Within r2SCAN+rVV10 with independent particles and HSE06's gap, LiH6AsO6 [No. 143] (gap: HSE06, wavelength: 589, thickness: 500) is found to have an electronic permittivity by independent particles of 2.74. Within r2SCAN with independent particles and HSE06's gap, LiLaB2O5 [C2221] (gap: HSE06, wavelength: 589, thickness: 500) is found to have an electronic permittivity by independent particles of 2.95.